* perovskite PbTiO3, (110) film at +2% biaxial strain, space group P1, pseudocubic axes a ≤ b: PBEsol on r²SCAN+rVV10 geometries (remark: not checked against measurements) average BEC of Pb along a 3.70 e, bb component of the Born effective charge tensor averaged over Pb sites 3.47 e, mean Born effective charge Z*<sub>cc</sub> of Pb 3.70 e, average BEC of Ti along a 6.11 e, bb component of the Born effective charge tensor averaged over Ti sites 5.30 e, mean Born effective charge Z*<sub>cc</sub> of Ti 5.43 e